Crystal	Space group	Case	Method	Remark	Result
amorphous Ga-Zn oxide (Ga:Zn = 2:1)	-	O atom (bonded to 3 Ga; 2.75 Å from the defect) at interstitial H (charge -1; as H on metal; nearest metals Ga at 1.5 Å, Ga at 2.5 Å, Ga at 2.8 Å, Ga at 3.0 Å and Ga at 3.1 Å)	HSE06 on r²SCAN geometries	such values missed their lab check; a learned potential made the glass; usually not the lowest form at this charge	quadrupole coupling C_Q of ¹⁷O 4.98 MHz
amorphous indium gallium zinc oxide with an atomic ratio of In:Ga:Zn = 5:1:6	-	Zn atom (bonded to 4 O; 3.87 Å from the defect) at an O vacancy (charge 0; the missing O was bonded to 1 In and 3 Zn; nearest metals In at 1.8 Å, Zn at 1.9 Å, Zn at 2.1 Å, Zn at 2.7 Å and Zn at 3.7 Å)	r²SCAN	not checked against measurements; a learned potential made the glass; with the core hole its sign may differ	initial-state Zn 1s binding-energy shift (relative to its element's mean in the defect-free film) -0.06 eV; initial-state Zn 1s binding-energy shift (relative to the same atom without the defect) -0.05 eV
HfC	No. 225	in tension along [100], other stresses relaxed	r²SCAN	past the first instability in r2SCAN	lowest phonon frequency (over a small supercell's wavevectors without the translations, negative if imaginary, at 10% tensile strain) -2.16 THz; lowest phonon frequency (over a small supercell's wavevectors without the translations, negative if imaginary, at 15% tensile strain) -4.67 THz
monoclinic Ga2O3	-	Cl_O–Zn_Ga pair, charge +1, spin 1/2, on the Ga site with 4 O at a mean 1.84 Å and the O site with 3 Ga at a mean 1.91 Å, about C1 symmetry, nucleus: Cl with 1 Zn at 2.31 Å and 2 Ga at 2.35 to 2.37 Å, part of the defect, 3.18 Å from the atom with the most spin	DD-PBE0 on HSE06 geometries	-	quadrupole coupling eQVzz/h of ³⁵Cl 13.4 MHz; net spin on the atom (in its Voronoi cell) 0.004 electrons
MgF2(110) slab	-	ligand transfer F* + SOCl2 → Cl* + SOFCl, which hands Cl to a top Mg atom (originally bonded to 5 F), 1.58 nm² cell	transition-state theory on ωB97M-V//r²SCAN+rVV10	r2SCAN+rVV10 missed its lab check on barriers; a lower path may exist; the products lie above the transition state	log10 of the rate of crossing the barrier in s⁻¹ (from the gas at 1 Torr, per free site, 250 °C) -0.4; log10 of the rate of crossing the barrier in s⁻¹ (from the gas at 1 Torr, per free site, 350 °C) -0.2; log10 of the rate constant of crossing the barrier in s⁻¹ (from the adsorbed state, 150 °C) -1.2; log10 of the rate constant of crossing the barrier in s⁻¹ (from the adsorbed state, 250 °C) 1.5; log10 of the rate constant of crossing the barrier in s⁻¹ (from the adsorbed state, 350 °C) 3.3
amorphous In-Ga oxide (In:Ga = 1:2)	-	Ga atom (bonded to 5 O; 3.14 Å from the defect) at an O vacancy holding two H (charge 0; as two H on metals; the missing O was bonded to 2 Ga; nearest metals Ga at 1.7 Å, Ga at 1.9 Å, Ga at 2.6 Å, In at 3.4 Å and In at 3.5 Å)	r²SCAN	such values missed their lab check; a learned potential made the glass; includes a lasting rearrangement of the glass	quadrupole coupling C_Q of ⁷¹Ga -20.4 MHz; field-gradient asymmetry η 0.56
F-terminated rutile GeO2(110) (terminal fluorine 5.6 nm⁻², bridging fluorine 5.6 nm⁻²) with HF then adsorbed at a coverage of 1.9 nm⁻²	-	1.07 nm² cell	HSE06//r²SCAN+rVV10	sensitive to the slab's thickness	highest occupied level of the slab's upper half (relative to vacuum) -11.02 eV; lowest unoccupied level of the slab's upper half (relative to vacuum) -6.95 eV
a-In-Zn-O (cation ratio In:Zn = 1:2)	-	O atom (bonded to 1 In and 3 Zn; to 1 In and 2 Zn without the defect; 3.73 Å from the defect) at an O vacancy with two H 4.3 Å away (charge 0; as two H on metals; the missing O was bonded to 4 In; the metals nearest to the vacant site are In at 2.2 Å, In at 2.7 Å, In at 2.7 Å, In at 2.9 Å and Zn at 3.0 Å)	LAK on r²SCAN geometries	such values missed their lab check; a learned potential made the glass; includes a lasting rearrangement of the glass	quadrupole coupling C_Q of ¹⁷O 1.23 MHz
wurtzite AlN	P63mc	Zr on Al's site next to a vacancy of N, charge -2, atom: Al with 3 N at 1.97 to 1.98 Å, 1.8 Å from the defect	PBEsol ΔSCF on r²SCAN geometries	such values missed their lab check, which had only other elements	core-level Al 2p binding-energy shift (relative to the perfect crystal) -1.90 eV
Langmuir–Hinshelwood step CH3OH* + I* → CH3O* + HI* on the (321) surface of Mo precovered with 5.4 I per nm²	-	1.11 nm² cell	RPBE//rev-vdW-DF2	it binds differently on the clean surface	energy of the transition state less that on the clean surface, both relative to the gas 1.99 eV
amorphous indium gallium zinc oxide with an atomic ratio of In:Ga:Zn = 1:1:2	-	O atom (bonded to 1 In and 3 Zn; 3.53 Å from the defect) at an O vacancy (charge 0; the missing O was bonded to 2 In and 2 Zn; nearest metals Zn at 1.6 Å, In at 1.9 Å, In at 2.4 Å, Zn at 2.6 Å and Ga at 3.3 Å)	r²SCAN	such values missed their lab check; a learned potential made the glass	quadrupole coupling C_Q of ¹⁷O 2.87 MHz; field-gradient asymmetry η 0.05
H-Si(111) with one Si-H bond on each topmost Si atom	-	one impact of a neutral 25 eV Ar atom, incident along the normal, on a line that passes 1.72 Å from H 1.5 Å above the top and 1.72 Å from Si at the top, slab at 0 K	RPBE on r²SCAN geometries	not checked against measurements; a longer run might end differently; one trajectory, not a mean	lasting energy change (of the relaxed slab holding the Ar and whatever left it, at rest, over the untouched slab and the free projectile) 6.93 eV
SiH2Cl2* dissociation to SiH2Cl* + Cl* on the (10-12) face of Si-terminated NbSi2 carrying 7.8 CH3 per nm²	-	1.53 nm² cell	rev-vdW-DF2	this method missed its lab check on clean surfaces' barriers; the surface itself rearranges; the layer rearranges into a higher form than its reference, and a lower one may exist; may include a further rebuilding of the surface; any barrier to entering the layer is left out	energy of the transition state relative to the gas-phase reactant 0.61 eV
a CuInP2S6-type monolayer of CuLaP2Se6	-	relaxed from a polar start, dipole pointing up	r²SCAN+rVV10	not checked against measurements; another form is lower than the polar one	shortest La-Se distance (La with 6 neighbors) 3.00 Å; longest La-Se distance (La with 6 neighbors) 3.10 Å; shortest Cu-Se distance (Cu with 6 neighbors) 2.39 Å; longest Cu-Se distance (Cu with 6 neighbors) 3.57 Å
adsorbate-free Ti(0001) surface	-	ordered monolayer of the amine C18H39N (R-NH2 → RNH2*, R = octadecyl)	r²SCAN+rVV10 on rev-vdW-DF2 geometries	this kind of calculation missed its lab check; r2SCAN+rVV10's magnetism here may be an artefact; at one density or more, without spin, though the layer may be magnetic	packing density with the lowest energy per molecule (out of 3.85, 4.49 and 5.39) 3.85 molecules/nm²
BH3(a) → BH2(a) + H(a) on the Ru(10-15) surface with a preadsorbed boron density of 11.8 atoms/nm²	-	1.35 nm² cell	rev-vdW-DF2	not checked against measurements	reaction energy (each species adsorbed separately) -0.17 eV